Simulation summary

## Cd<sub>2</sub>SnSe<sub>2</sub>Te (space group #12)
PET-OMat-S (machine-learned potential) results
Γ-point frequency of the computational cell's topmost phonon branch: 140.5 cm-1

## Pb<sub>6</sub>S<sub>2</sub>Te<sub>3</sub>Se (space group #38)
PBEsol results
Γ-point frequency of the computational cell's topmost phonon branch: 187.8 cm-1

## WS<sub>3</sub> (space group #74)
PET-MAD-S 1.6 (machine-learned potential) results
Γ-point frequency of the computational cell's topmost phonon branch: 497.0 cm-1

## InSe (space group #12)
PET-OMat-S+D3(BJ) (machine-learned potential) results
Γ-point frequency of the computational cell's topmost phonon branch: 225.7 cm-1

## AgGa<sub>5</sub>S<sub>4</sub>Se<sub>4</sub> (space group #111)
HSE06 results
Γ-point frequency of the computational cell's topmost phonon branch: 366.2 cm-1

## P<sub>2</sub>S<sub>3</sub> (space group #14)
rVV10 results
Γ-point frequency of the computational cell's topmost phonon branch: 479.5 cm-1

## Ir5Ni (space group P4/mmm)
SevenNet-0 (machine-learned potential) results
Γ-point frequency of the computational cell's topmost phonon branch: 195.4 cm-1

## MgVO2 (space group C2/m), +2% uniaxial strain along [100]
PBEsol results
Γ-point frequency of the computational cell's topmost phonon branch: 554.6 cm-1
maximum local spin moment: 2.217 Bohr magnetons
ΔE vs. the undeformed cell: 2.628 meV atom⁻¹
uniaxial stress σ (positive in tension): 4.754 GPa

## InGaB<sub>3</sub>As<sub>5</sub> (space group #8)
PBEsol results
Γ-point frequency of the computational cell's topmost phonon branch: 602.5 cm-1
enthalpy of mixing ΔH<sub>mix</sub> from the Imm2 end members InGa<sub>4</sub>As<sub>5</sub> and InB<sub>4</sub>As<sub>5</sub>: 61.41 meV atom⁻¹

## SrCu<sub>2</sub>Al (space group #12)
r2SCAN results
Γ-point frequency of the computational cell's topmost phonon branch: 326.3 cm-1

## IrSn (space group Cmcm)
PET-OMat-S (machine-learned potential) results
Γ-point frequency of the computational cell's topmost phonon branch: 194.6 cm-1

## PoS<sub>2</sub> (space group #2)
r2SCAN+D3(BJ) results
Γ-point frequency of the computational cell's topmost phonon branch: 433.9 cm-1